## rhombohedral Ra2TeSe (R-3m, #166)
r²SCAN+rVV10 results
occupation n_5s per Te atom: 1.9
band center ε_5s − E_VBM of occupied Te states: -9.07 eV
occupation n_5p per Te atom: 5.4
band center ε_5p − E_VBM of occupied Te states: -0.68 eV
occupation n_4p per Se atom: 5.5
band center ε_4p − E_VBM of occupied Se states: -1.05 eV

## orthorhombic NiGe (Pnma, #62)
r²SCAN results
occupation n_3d per Ni atom: 8.9
occupied Ni 3d band centre relative to EF: -2.57 eV
occupation n_4s per Ge atom: 1.5
occupied Ge 4s band centre relative to EF: -9.19 eV
occupation n_4p per Ge atom: 2.9
occupied Ge 4p band centre relative to EF: -4.19 eV

## orthorhombic Rb2Ga2P2S9 (Pmn2_1, #31)
r²SCAN+rVV10 results
occupation n_3p per S atom: 4.6
band center ε_3p − E_VBM of occupied S states: -2.18 eV

## tetragonal CaPtAl6 (P4/mmm, #123)
r²SCAN results
occupation n_5d per Pt atom: 9.1
occupied Pt 5d band centre relative to EF: -4.57 eV
occupation n_3p per Al atom: 2.3
occupied Al 3p band centre relative to EF: -3.28 eV

## orthorhombic SnCl4·2H2O (Pbcn, #60)
r²SCAN+rVV10 results
occupation n_5s per Sn atom: 1.0
band center ε_5s − E_VBM of occupied Sn states: -8.08 eV
occupation n_5p per Sn atom: 1.1
band center ε_5p − E_VBM of occupied Sn states: -3.73 eV
occupation n_2p per O atom: 5.0
band center ε_2p − E_VBM of occupied O states: -4.92 eV

## orthorhombic CaLaPtSi3 (Fmmm, #69)
r²SCAN results
occupation n_5d per La atom: 2.2
occupied La 5d band centre relative to EF: -2.59 eV
occupation n_4f per La atom: 0.2
occupied La 4f band centre relative to EF: -1.86 eV
occupation n_5d per Pt atom: 9.1
occupied Pt 5d band centre relative to EF: -3.69 eV

## Ni10GaB3 (Fm-3m)
r²SCAN results
occupation n_2p per B atom: 2.8
occupied B 2p band centre relative to EF: -4.61 eV

## orthorhombic LaMg4Ru (Pmma, #51)
r²SCAN results
occupation n_5d per La atom: 2.7
occupied La 5d band centre relative to EF: -1.80 eV
occupation n_4f per La atom: 0.3
occupied La 4f band centre relative to EF: -1.64 eV
occupation n_4d per Ru atom: 7.9
occupied Ru 4d band centre relative to EF: -2.00 eV